First-principles data

- ZrPdSn (space group Pnma): PET-OMAD-S (machine-learned potential) (remark: without LO-TO splitting) highest-frequency Γ mode without LO–TO splitting 232 cm⁻¹
- CaPt2GaSi (space group P4/nmm): HSE06 theoretical Eg 0.00 eV
- Ge9Si (space group I-4): OFR2 mean atomic volume 22.3 Å³/atom
- Ti3MoRu3Co (space group P4mm): PBEsol+SOC net magnetic moment μ 0.19 Bohr magnetons per atom
- SrCaAu2Sn2 (space group P-3m1): r²SCAN mean atomic volume 25.6 Å³/atom
- ZrTaN2 (space group Pmma): r²SCAN mean atomic volume 11.3 Å³/atom
- orthorhombic perovskite barium titanate: mTASK electron effective mass m* 0.87 mₑ; vs experiment: BaTiO3 (phase not stated): electron mass = 10 m_e (smallest effective mass, slightly oxygen-deficient)
- PbHfO3 (space group Ima2), +4.5% shear strain between [001] and [010]: PBEsol reciprocal of the direction-averaged inverse hole effective mass 1.345 mₑ, strain-induced change in total energy 4.423 meV per atom, shear stress 2.090 GPa